First-principles data

Q: What does r2SCAN+rVV10 give for ScNbTe4 (P-3m1)?
A: The calculated density is 6.38 g/cc, the E_compound − E_competing phases is 106 meV per atom, the atomisation energy per atom is 4.28 eV atom⁻¹ and the DOS(E_F) is 0.55 per eV per atom.

Task: estimate the DFT-r2SCAN result for sodium hexafluoroarsenate(V) (NaAsF6) (Fm-3m, no. 225).
Answer: calculated density 2.74 g/cc, E_compound − E_competing phases 10 meV per atom and atomisation energy per atom 3.73 eV atom⁻¹

Task: estimate the DFT-r2SCAN result for NaZnP (P63/mmc).
Answer: calculated density 3.32 g/cc, E_compound − E_competing phases -104 meV per atom and atomisation energy per atom 2.53 eV atom⁻¹

Task: estimate the DFT-r2SCAN result for V2OsSi (F-43m, no. 216).
Answer: calculated density 10.13 g/cc, E_compound − E_competing phases 68 meV per atom, atomisation energy per atom 6.03 eV atom⁻¹ and DOS(E_F) 0.62 per eV per atom

Q: What does r2SCAN+rVV10 give for Na3Cl (P4/mmm, no. 123)?
A: The calculated density is 1.50 g/cc, the E_compound − E_competing phases is 142 meV per atom, the atomisation energy per atom is 2.11 eV atom⁻¹ and the DOS(E_F) is 0.28 per eV per atom.

Q: What does DFT-r2SCAN give for Ba2CuTeO6 (I4/mmm)?
A: The calculated density is 6.85 g/cc, the E_compound − E_competing phases is 7 meV per atom and the atomisation energy per atom is 4.73 eV atom⁻¹.

Task: estimate the DFT-PBE result for KMg4As3 (R-3m, no. 166).
Answer: calculated density 2.91 g/cc, E_compound − E_competing phases 11 meV per atom and atomisation energy per atom 2.62 eV atom⁻¹

Task: estimate the DFT-r2SCAN result for LiLa2N6 (C2/m, no. 12).
Answer: calculated density 4.41 g/cc, atomisation energy per atom 4.96 eV atom⁻¹ and DOS(E_F) 0.53 per eV per atom

Q: What does r2SCAN+rVV10 give for La2AsO4(N3) (C2/m, no. 12)?
A: The calculated density is 4.51 g/cc, the E_compound − E_competing phases is 109 meV per atom and the atomisation energy per atom is 5.79 eV atom⁻¹.

Experiment gives ScO(OH) (orthorhombic, Cmcm) a density of 3020 kg/m³.
Task: estimate the r2SCAN+D4 result for scandium oxide hydroxide (ScO(OH)) (P6_3mc, no. 186) (spin polarization neglected).
Answer: calculated density 3.10 g/cc

Task: estimate the r2SCAN+rVV10 result for BaLa7Bi8 (R-3m, no. 166).
Answer: calculated density 7.73 g/cc, E_compound − E_competing phases 33 meV per atom, atomisation energy per atom 4.51 eV atom⁻¹ and DOS(E_F) 0.33 per eV per atom

Task: estimate the r2SCAN+rVV10 result for LaMg2P2 (P-3m1, no. 164).
Answer: calculated density 3.74 g/cc, E_compound − E_competing phases -19 meV per atom, atomisation energy per atom 4.14 eV atom⁻¹ and DOS(E_F) 0.32 per eV per atom

Q: What does DFT-r2SCAN give for AgPbO2 (R-3m, no. 166)?
A: The calculated density is 9.75 g/cc, the E_compound − E_competing phases is 213 meV per atom, the atomisation energy per atom is 3.41 eV atom⁻¹ and the DOS(E_F) is 0.46 per eV per atom.

Q: What does r2SCAN+rVV10 give for Ba2SbTe2F3 (P3m1, no. 156)?
A: The calculated density is 5.61 g/cc, the E_compound − E_competing phases is 49 meV per atom and the atomisation energy per atom is 4.50 eV atom⁻¹.

Task: estimate the r2SCAN+rVV10 result for double perovskite Cs2BiCuCl6 (Fm-3m, no. 225).
Answer: calculated density 4.42 g/cc and atomisation energy per atom 3.24 eV atom⁻¹

Q: What does DFT-r2SCAN give for SmPdP (P6_3/mmc, no. 194)?
A: The calculated density is 8.12 g/cc, the E_compound − E_competing phases is -43 meV per atom and the DOS(E_F) is 0.30 per eV per atom.

Q: What does DFT-r2SCAN give for Sc4Sn3 (I-43d, no. 220)?
A: The calculated density is 5.32 g/cc, the E_compound − E_competing phases is 13 meV per atom, the atomisation energy per atom is 4.42 eV atom⁻¹ and the DOS(E_F) is 0.18 per eV per atom.

Task: estimate the DFT-r2SCAN result for Sc2Os (I4/mmm, no. 139).
Answer: calculated density 7.67 g/cc, atomisation energy per atom 5.83 eV atom⁻¹ and DOS(E_F) 0.31 per eV per atom

When YAgSe2 (orthorhombic, AgErSe2 type, P212121) is measured, the density is 5.79 g/cm³ (X-ray density).
Task: estimate the DFT-r2SCAN result for YAgSe2 (P-42_1m, no. 113).
Answer: calculated density 5.99 g/cc, E_compound − E_competing phases -11 meV per atom and atomisation energy per atom 4.45 eV atom⁻¹

Q: What does DFT-r2SCAN give for aluminum orthoniobate (AlNbO4) (F-43m, no. 216)?
A: The calculated density is 2.16 g/cc and the atomisation energy per atom is 6.54 eV atom⁻¹.

Task: estimate the DFT-r2SCAN result for Na3Ra (P6_3/mmc, no. 194).
Answer: calculated density 2.49 g/cc, E_compound − E_competing phases 55 meV per atom, atomisation energy per atom 1.13 eV atom⁻¹ and DOS(E_F) 0.64 per eV per atom

Task: estimate the r2SCAN+rVV10 result for K2AgAuI4 (Fmm2).
Answer: calculated density 4.88 g/cc and atomisation energy per atom 2.71 eV atom⁻¹

Task: estimate the DFT-PBE result for ZrCuGeSb (P4/nmm, no. 129).
Answer: calculated density 7.64 g/cc, E_compound − E_competing phases 38 meV per atom, atomisation energy per atom 4.45 eV atom⁻¹ and DOS(E_F) 0.17 per eV per atom

Q: What does DFT (LDA) give for Ni3Pd3Ge2Si (P-62m, no. 189)?
A: The calculated density is 9.86 g/cc and the DOS(E_F) is 0.26 per eV per atom.